Computed values

cubic MgS4Zn3 in P-43m, no. 215, (001)-plane biaxial strain: -3%
functional: PBEsol
E(ε) − E(0): 10.23 meV atom⁻¹
mean in-plane stress σ∥ (positive = tensile): -2.600 GPa

orthorhombic F6NO2V in Cmmm, no. 65
functional: rVV10
ΔEf: -1.96 eV atom⁻¹

monoclinic AlSc2Zn3 in Cm, no. 8
functional: HSE06
atomic volume: 17.9 Å3/atom

orthorhombic Cd2MgO4Zn in Imma, no. 74
functional: HSE06
computed smallest valence-to-conduction band gap at the same k-point: 1.933 eV
harmonic mean of the directional hole effective masses: 0.740 m_0

hexagonal Hf3S8W in P-6m2, no. 187
functional: r²SCAN+rVV10
unit-cell edge length a: 3.432 Å
length of lattice vector c: 24.85 Å
ρ: 6.395 g cm⁻³
average distance from each atom to its closest neighbor: 2.518 Å

monoclinic I6K3RbTl2 in C2, no. 5
functional: LDA
atomic volume: 40.6 Å3/atom

Mg3CdGe8 in R-3m
functional: LDA
mean density of states in a window of roughly ±0.4 eV centred on EF: 0.265 states/eV per atom
excess enthalpy over a mechanical mixture of R-3m MgGe2 and R-3m CdGe2: 1.832 meV atom⁻¹

tetragonal Au2Si2Sr in I4/mmm, no. 139
functional: HLE17
mean density of states in a window of roughly ±0.2 eV centred on EF: 0.302 states/eV per atom